First-principles data

θ-Al2Cu was studied in vdW-DF, where its electronic density of states near the Fermi level (within about 0.4 eV) equals 0.358 states/eV per atom.
Within rev-vdW-DF2, As1 Ta3 [P1] is found to have an electronic density of states near the Fermi level (within about 0.4 eV) of 0.609 states/eV per atom.
Mo on the Hf site in Hf2 Nb1 Pd9 [P4/mmm] (1 in 4) was studied in hybrid DFT (HSE06), where its electronic density of states near the Fermi level (within about 0.4 eV) equals 0.240 states/eV per atom, its DOS spin polarization near EF equals 60.00 %, its total magnetic moment per cell equals 4.83 μB and its largest local spin magnetic moment μ_spin equals 2.877 μB.
Within DFT (PBEsol), C5 Nb3 Ta1 [Cm] is found to have an electronic density of states near the Fermi level (within about 0.4 eV) of 0.403 states/eV per atom and a Ta4C5–Nb4C5 mixing energy (I4/m endmembers as reference) of 0.095 meV/atom.
Hf substituting for Ta (next to 8 W) in Ta4W3Ir [Pmmm] (12.5% Hf) was studied in DFT-LDA, where its electronic density of states near the Fermi level (within about 0.4 eV) equals 0.571 states/eV per atom.
Fe1 Rh1 Ta4 [P4/mcc] was studied in DFT (PBEsol), where its electronic density of states near the Fermi level (within about 0.4 eV) equals 0.945 states/eV per atom, its Hill shear modulus equals 64.45 GPa, its modulus of elasticity (Hill average) equals 177.4 GPa, its single-crystal elastic constant C11 equals 336.6 GPa, its single-crystal elastic constant C12 equals 218.2 GPa and its single-crystal elastic constant C13 equals 165.0 GPa.
Within vdW-DF-cx, a neutral C interstitial in Ti4AlSiC2 [P-6m2] (32-atom cell) is found to have an electronic density of states near the Fermi level (within about 0.4 eV) of 0.442 states/eV per atom.
Al2 Sc1 Si1 [P4/mmm] was studied in DFT (r2SCAN), where its electronic density of states near the Fermi level (within about 0.4 eV) equals 0.376 states/eV per atom.